First-principles data

We ran r2SCAN on the (100) surface of hafnium niobium nitride HfNb$_{4}$N$_{5}$ in I4/m, No. 87 (10.5 Å thick film) and found that its vacuum work function is 3.16 eV.
When Sc2GaAlO6 in R-3 is calculated with HSE06, the enthalpy of formation is -3.07 eV atom⁻¹.
When the (11$\bar{2}$0) surface of KBiSSe in R3m, No. 160 (6.2 Å thick film) is calculated with PBEsol, the ionisation energy is 4.48 eV.
We ran r2SCAN on the (001) surface of nickel zinc oxide Ni$_{4}$ZnO$_{5}$ in Immm, No. 71 (21.9 Å thick film) (remark: not the ground state) and found that its E$_{surf}$ is 1.98 J/m^2.
We ran HSE06 on In substituting for W in WO3 in P-421m (1 in 8) and found that its calculated widest band gap in the vicinity of the Fermi level is 0.835 eV, its total spin moment per cell is 3 μ_B and its largest on-site spin moment is 0.846 μ_B. Experiment gives undoped WO3 (P21/c) a band gap of 2.6 eV (bulk).
When ordered GaP$_{0.25}$As$_{0.75}$ in Amm2, No. 38 is calculated with r2SCAN, the lattice parameter a is 3.968 Å, the lattice parameter b is 7.937 Å and the lattice constant c is 11.22 Å.
We ran PBEsol on the point defect $\mathrm{V_{Na}}$ (q = 0) in sodium hexafluorotitanate (Na$_{2}$TiF$_{6}$) in P$\bar{3}$1m, No. 162 (27-atom supercell) and found that its total spin moment per cell is 1 μ_B and its largest on-site spin moment is 0.160 μ_B.
We ran HSE06 on the (10$\bar{1}$0) surface of intermetallic CaPd$_{2}$NiGa$_{4}$ in R$\bar{3}$m, No. 166 (6.0 Å thick film) and found that its vacuum work function is 4.11 eV.
We ran r2SCAN+D3(BJ) on the point defect $\mathrm{Cl_{Se}}$ (site 2 of 7) in ordered HfSe$_{1.75}$Te$_{0.25}$ in P3m1, No. 156 (14.3% Cl substitution) and found that its lattice parameter a is 3.735 Å, its lattice constant c is 25.01 Å, its mean distance between the dopant and its 3 nearest neighbours is 2.646 Å and its ΔV$_{atom}$/V$_{atom}$ is -2.215 %.
When the (010) surface of Sn$_{6}$S$_{2}$SeTe$_{3}$ in C2/m, No. 12 (12.9 Å thick film) is calculated with PBEsol, the ionisation energy is 4.41 eV.
When vanadium on the Ta site in hafnium tantalum carbide HfTaC$_{2}$ in R$\bar{3}$m, No. 166 (substituted fraction x = 1/7) is calculated with LDA (remark: doubtful: it includes the strain energy of another functional's geometry), the ΔE$_{sub}$ is 0.97 eV.
We ran HISS on the strontium copper silicide Sr$_{2}$CuSi in R3m, No. 160 and found that its DOS near E$_{F}$ (about ±0.4 eV) is 0.496 states/eV per atom.
We ran PBEsol on the point defect $\mathrm{Cs_{K}}$ (next to 6 Br) in K$_{5}$HBr$_{4}$ in I4/mmm, No. 139 (substituted fraction x = 1/15) (remark: doubtful: it relaxed to a cell whose proportions differ from the given one's by over 8%) and found that its calculated widest band gap in the vicinity of the Fermi level is 3.013 eV and its calculated energy separation between the highest filled and lowest empty states is 3.013 eV.
We ran PET-OMat-S+D3(BJ) (machine-learned potential) on Hf$_{4}$Te$_{3}$SH$_{4}$Br$_{4}$ in R3m, No. 160 and found that its enthalpy of formation is -1.14 eV atom⁻¹.
When the (101) surface of alpha-cristobalite GeO2 in P41212 (4.1 Å film) is calculated with r2SCAN, the ionisation energy is 8.72 eV.
When the point defect $\mathrm{V_{Te}}$ (q = 0) (site 1 of 3) in ordered CdS$_{0.25}$Te$_{0.75}$ in R3m, No. 160 (32-atom supercell) is calculated with M05-2X, the calculated widest band gap in the vicinity of the Fermi level is 3.251 eV and the calculated energy separation between the highest filled and lowest empty states is 3.251 eV.
When the (001) surface of titanium oxide Ti$_{5}$O$_{2}$ in C2/c, No. 15 (8.0 Å thick film) is calculated with r2SCAN+rVV10, the DOS near E$_{F}$ (about ±0.2 eV) is 0.810 states/eV per atom.
We ran LDA on the point defect $\mathrm{As_{S}}$ (next to 2 In, 3 Na and 1 Tl) in sodium thallium indium sulfide Na$_{2}$TlInS$_{4}$ in P2/m, No. 10 (substituted fraction x = 1/16) (remark: doubtful: it includes the strain energy of another functional's geometry) and found that its ΔE$_{sub}$ is 2.47 eV.
We ran r2SCAN+rVV10 on intermetallic CrPt$_{2}$Al in P4/mmm, No. 123 and found that its DOS near E$_{F}$ (about ±0.4 eV) is 0.457 states/eV per atom, its spin polarisation near the Fermi level is 38.78 % and its largest on-site spin moment is 3.478 μ_B.
When the point defect $\mathrm{V_{Se}}$ (q = 0) in TaSnS$_{3}$Se in P3m1, No. 156 (24-atom supercell, referenced to the pure elements) is calculated with MACE-MPA-0 (machine-learned potential) (remark: doubtful: it includes the strain energy of another functional's geometry), the formation energy E$_{f}$ is 1.97 eV.
We ran r2SCAN on the (11$\bar{2}$0) surface of CsO$_{3}$Br in R3m, No. 160 (9.7 Å thick film) and found that its E$_{surf}$ is 0.21 J/m^2.
We ran HSE06+D3(BJ) on Mo$_{2}$Re$_{2}$S$_{5}$Te$_{2}$Se in Pm, No. 6 and found that its calculated band gap E$_{g}$ is 0.00 eV.
When FeAu5 in C2/m is calculated with PBEsol, the DOS near E$_{F}$ (about ±0.4 eV) is 0.630 states/eV per atom, the spin polarisation near the Fermi level is -53.84 % and the largest on-site spin moment is 2.993 μ_B.
When the palladium iron chloride PdFeCl$_{4}$ in I$\bar{4}$, No. 82 is calculated with HSE06, the calculated widest band gap in the vicinity of the Fermi level is 2.266 eV, the calculated energy separation between the highest filled and lowest empty states is 2.266 eV and the largest on-site spin moment is 3.621 μ_B.
When a thin (10$\bar{1}$1)-oriented layer of silica (SiO$_{2}$) (approximately 14 Å thick, with Se on the outermost O sites) is calculated with r2SCAN, the electron affinity is 4.61 eV.
We ran HSE06 on HfTi2C2 in R-3m and found that its DOS near E$_{F}$ (about ±0.2 eV) is 0.446 states/eV per atom.
When a thin (001)-oriented layer of intermetallic Y$_{3}$Ag$_{8}$ (thickness ≈ 11 Å, indexed as {210} in the underlying cubic cell) is calculated with HSE12s, the calculated band gap E$_{g}$ is 0.00 eV.
We ran HSE06 on the (100) surface of TiSiC$_{2}$ in P$\bar{4}$m2, No. 115 (7.9 Å thick film) and found that its electron affinity is 3.56 eV.
When the point defect $\mathrm{Ag_{Au}}$ in intermetallic YAu$_{4}$ in C2/m, No. 12 (substituted fraction x = 1/24) is calculated with r2SCAN, the lattice parameter a is 9.536 Å, the lattice parameter b is 4.214 Å, the lattice constant c is 6.710 Å, the mean distance between the dopant and its 12 nearest neighbours is 2.994 Å and the ΔV$_{atom}$/V$_{atom}$ is 0.072 %.
We ran PBEsol on the point defect $\mathrm{V_{Fe}}$ (q = 0) (site 2 of 3) in intermetallic Fe$_{3}$Co$_{3}$Pt$_{2}$Ni$_{2}$ in P4mm, No. 99 (40-atom supercell, referenced to the pure elements) and found that its formation energy E$_{f}$ is 1.76 eV.
When the (10$\bar{1}$0) surface of lanthanum aluminum antimonide La$_{6}$AlSb$_{2}$ in P$\bar{6}$2m, No. 189 (7.3 Å thick film) is calculated with HSE12, the calculated band gap E$_{g}$ is 0.00 eV.
We ran LDA on intermetallic Ti$_{2}$V$_{2}$Mn in I4/mmm, No. 139 and found that its DOS near E$_{F}$ (about ±0.2 eV) is 1.223 states/eV per atom.